## Ba2AlSbO6 (space group Fm-3m, no. 225)
DFT-HSE06 results
calculated band gap: 3.43 eV

## HfAl5 (space group Cmmm, no. 65), -1% uniaxial strain along [001]
DFT-r2SCAN results
calculated band gap: 0.00 eV